DFT results

wurtzite gallium(III) nitride in P6<sub>3</sub>mc, no. 186, F<sub>i</sub>-P<sub>N</sub> associate, charge 0, spin 1/2, about Cs symmetry, nucleus: Ga with 3 N at 1.92 to 1.95 Å, 1 F at 2.11 Å and 1 P at 2.35 Å, 2.35 Å from the atom with the most spin; hybrid DFT (HSE06) (remark: this charge is never the stable one; the isotropic part lacks core polarization); ⁶⁹Ga principal hyperfine coupling constant (smallest in magnitude) 0.71 MHz; middle principal value of A(⁶⁹Ga) by magnitude -2.17 MHz; ⁶⁹Ga A-tensor eigenvalue of largest magnitude 63.7 MHz
beta-Ga2O3 in C2/m, Ge on Ga's site next to a vacancy of Ga, charge -1, spin 1/2, on the Ga site with 4 O at a mean 1.84 Å and the Ga site with 4 O at a mean 1.84 Å, about Cs symmetry, nucleus: Ga with 4 O at 1.83 to 1.87 Å, 4.14 Å from the atom with the most spin, mean of 2 alike; hybrid DFT (HSE06) (remark: this charge is never the stable one; the isotropic part lacks core polarization); ⁶⁹Ga principal hyperfine coupling constant (smallest in magnitude) -4.07 MHz; middle principal value of A(⁶⁹Ga) by magnitude -5.98 MHz; ⁶⁹Ga A-tensor eigenvalue of largest magnitude -6.53 MHz
indium gallium zinc oxide in P2/m, no. 10, V<sub>Zn</sub>-Al<sub>Ga</sub> associate, Ga and Zn ordered in rows, charge -1, spin 1/2, about C1 symmetry, nucleus: Ga with 4 O at 1.83 to 1.89 Å, 2.39 Å from the atom with the most spin; hybrid DFT (HSE06) (remark: this charge is never the stable one; the isotropic part lacks core polarization); ⁶⁹Ga principal hyperfine coupling constant (smallest in magnitude) -53.3 MHz; middle principal value of A(⁶⁹Ga) by magnitude -55.9 MHz; ⁶⁹Ga A-tensor eigenvalue of largest magnitude -57.1 MHz